crystal  system  theory  remark  result
bare Cu(111) surface  ordered monolayer of the sulfonic acid C4H10O3S (R-SO3H → RSO3* + ½ H2, R = butyl), packing density 5.21 molecules/nm², 2 per supercell  BEEF-vdW on rev-vdW-DF2 geometries  this kind of calculation missed its lab check; such changes were mostly too negative  Φ_coated − Φ_uncoated -0.34 eV
w-Al0.75Sc0.25N:B with B at 8.33% of cation sites  (0001) film with εxx = εyy = +2% in the film plane, one Al32Sc12B4N48 SQS supercell, all dipoles reversed together via the layered hexagonal structure  r²SCAN+rVV10  -  V‡ per cation site 20.61 Å3; c/a ratio at the transition state 1.361; theoretical band gap (at the transition state) 2.0 eV